{"compound": "Na2 Pb1 Te4 U1", "space_group": "P2/m, monoclinic", "method": "HSE06 hybrid DFT", "calculated smallest direct gap [eV]": 1.36}
{"compound": "Ag1 Br4 Se1", "space_group": "C2/c, monoclinic", "method": "HSE06 hybrid DFT", "calculated smallest direct gap [eV]": 0.70}